DFT results

* amorphous HfSiO<sub>4</sub> covered by Tl<sub>3</sub>Hf: r2SCAN meta-GGA (remark: a learned potential made the glass; this method failed a lab check: effective work function on HfO₂) effective metal work function 3.949 eV
* amorphous ZrO<sub>2</sub> covered by Ca<sub>3</sub>Ru: r2SCAN meta-GGA (remark: a learned potential made the glass) Φ<sub>m</sub>,vac (separated metal slab) 2.794 eV